formula & case & method & remark & Rh-F separation at the saddle point (bond formed in the reaction) [Å] & Rh–F separation at the saddle point (shortest of 3 bonds broken in the reaction) [Å] & Rh–F separation at the saddle point (longest of 3 bonds broken in the reaction) [Å] & lower bound on the imaginary-mode wavenumber of the transition state [cm^-1] \\
\hline
F-covered Rh(111) (4.0 F atoms per nm² on the terrace) & etch step *RhF3 + *F → RhF4(g) (the Rh is an adatom, and takes F from the terrace), periodic surface cell, 0.99 nm² in area & r²SCAN+rVV10 & r2SCAN+rVV10's magnetism here may be an artefact & 2.62 & 2.63 & 4.76 & 121 \\